At the HISS level, an Al vacancy near the interface of Al2O3 on Al0.25Ga0.75N(0001) (0.8 Å into the Al0.25Ga0.75N from interface 1, the Ga face, (0001), of Al0.25Ga0.75N against Al2O3, at a site bonded to 3 N + 1 O) (remark: one site in one model; includes a wider rearrangement of the stack; not converged with the cell's size; the same calculation in HSE06 missed its lab check) shows a (+2/+1) charge transition level above the VBM of Al$_{0.25}$Ga$_{0.75}$N of 2.04 eV and a (+1/-1) charge transition level above the VBM of Al$_{0.25}$Ga$_{0.75}$N of 2.18 eV.
According to HSE06-D3(BJ)//r²SCAN+rVV10, the reaction OH* + MeOH → OMe* + H2O (surface group's replacement) on hydroxyl-covered β-Ga$_{2}$O$_{3}$(010) surface bearing 5.8 terminal and 5.8 bridging OH groups nm⁻² (1.37 nm² cell) (remark: not checked against measurements; the barrier may be largely the molecule's release from another site) has an E$_{a}$ (relative to the adsorbed state) of 0.67 eV, a ΔE$_{TS}$ with reactants at infinite separation as reference of -0.21 eV, a reverse barrier from the adsorbed products of 0.41 eV and an overall reaction barrier, maximum energy rise from any state to a subsequent state, including product desorption of 0.87 eV.
According to transition-state theory with Eckart tunneling on r²SCAN-D4//ωB97X-D3(BJ), the gas-phase insertion TaH3Cp2 + SiH2 → TaH2(SiH3)Cp2 (remark: the same calculation in ωB97M-V missed its lab check on rates; in ωB97M-V at 300 °C it's limited by collisions, so only an upper bound; overstated, as the saddle lies below the reactants; may be far slower at low pressure) has a base-10 logarithm of the limiting high-pressure rate constant k$_{∞}$ in cm³ molecule⁻¹ s⁻¹ at 100 °C of -9.4, a base-10 logarithm of the limiting high-pressure rate constant k$_{∞}$ in cm³ molecule⁻¹ s⁻¹ at 200 °C of -9.3, a base-10 logarithm of the limiting high-pressure rate constant k$_{∞}$ in cm³ molecule⁻¹ s⁻¹ at 300 °C of -9.3 and a base-10 logarithm of the limiting high-pressure rate constant k$_{∞}$ in cm³ molecule⁻¹ s⁻¹ at 400 °C of -9.2.
At the r²SCAN+rVV10 level, Pca21-phase Hf$_{0.5}$Zr$_{0.5}$O$_{2}$ doped with 3.12% Al and 3.12% Gd (cation-site basis) and containing 1.56% compensating O vacancies (O-site basis) (stress-free, one quasi-random Hf15Zr15AlGdO63 cell, uniform polarization reversal with oxygen crossing the cation planes, through Pbcm) shows a mean anion travel with respect to the cation sublattice of 0.744 angstrom and an effective charge per anion over the polarisation reversal path of -2.01 e.
At the r²SCAN level, a metal with a share of the trapped electrons at an O vacancy (charge 0) in In-Ga-O in the amorphous phase (In:Ga at. ratio 3:1) (remark: such values missed their lab check; a learned potential made the glass; some sites may ionize in a larger cell; some sites aren't minima in HSE06) shows a mean abs(C_Q) of ⁷¹Ga for 14 sites with Ga as that atom of 17.2 MHz, a smallest magnitude of the ⁷¹Ga quadrupole coupling constant C_Q over 14 sites where the metal is Ga of 10.2 MHz, a greatest absolute value of e²qQ/h (C_Q) for ⁷¹Ga among 14 such sites occupied by gallium of 28.3 MHz and a std. dev. (1σ) of abs(C_Q) for ⁷¹Ga over 14 sites where the atom is Ga of 5.3 MHz.
At the DD-RSH-CAM level, interstitial Si in GeAsSe (Pnna) shows a shortest Si–Se bond length, q = -2 of 2.17 angstrom.
According to rev-vdW-DF2//r²SCAN+rVV10, the etch step (*Ge)GeF3 + H(g) → *Ge• + GeHF3(g) (H• breaking the last Ge-Ge back bond; once the site has reacted with 2 F2) on (110) surface of germanium with one F atop every top-layer Ge atom (1.36 nm² cell) (remark: r2SCAN+rVV10 missed its lab check on barriers; a barrierless path may exist; semilocal DFT tends to lower or remove radicals' barriers) has an activation energy E$_{a}$, referenced to the adsorbed state of 0.21 eV and a saddle-point energy relative to the separated reactants of 0.16 eV.
At the DD-PBE0 on HSE06 geometries level, the Au$_{Si}$ defect in 3C-SiC (F-43m, cubic) (3C polytype, charge +2, spin 1/2, about C3v symmetry, nucleus: C with 4 Si at 1.88 to 1.89 Å, 6.38 Å from the atom with the most spin, mean of 3 alike) shows an isotropic HFCC for ¹³C of 7.15 MHz, a ¹³C anisotropic hyperfine parameter b (A∥ = a + 2b) of 1.99 MHz and an atomic spin population (Voronoi partitioning) of 0.018 electrons.
According to HSE06, V$_{Al}$-Si$_{Al}$ in wurtzite AlN (charge +1, spin 3/2, about C1 symmetry, nucleus: Al with 4 N at 1.87 to 1.89 Å, 1.87 Å from the atom with the most spin) (remark: the ground state is unsure) has an atomic spin population (Voronoi partitioning) of 0.002 electrons, a spin-up minus spin-down s occupation in the atom's PAW sphere of -0.003 electrons, an integrated p spin density inside the atomic PAW sphere of -0.005 electrons and an integrated d spin density inside the atomic PAW sphere of 0.005 electrons.
According to RPBE on r²SCAN geometries, Ge substituting for Nb in amorphous NbN (mean over sites) (remark: not checked against measurements; a learned potential made the glass; some hops differ from the host atom's; other atoms move most in some hops; some hops don't start from their lowest state; sites were chosen for an easy hop of the host's atom) has an activation energy offset from niobium self-diffusion by vacancy hopping (migration energy difference minus vacancy binding energy) of -0.67 eV.
According to r²SCAN+rVV10 with HSE06 band edges, Ag on Sb's site in orthorhombic Sb2Se3 (Pnma) (on the 4c site with 6 Se neighbours at a mean 2.95 Å, in the growth that favours it most, with chemical potentials relative to the elements of -0.16 eV for Ag and -0.65 eV for Sb) (remark: a lower state may be missing; the defect may not keep this charge in a larger cell; not checked against measurements) has a defect formation energy at the valence band maximum (q = -4) of 4.85 eV.
At the r²SCAN with semicore states level, an O atom (bonded to 1 Ga and 2 Zn at 1.85 to 2.02 Å) in Ga-Zn-O in the amorphous phase (Ga:Zn at. ratio 1:1) (defect-free, quenched sample 5) (remark: such values missed their lab check; a learned potential made the glass) shows a C_Q(¹⁷O) of 2.79 MHz.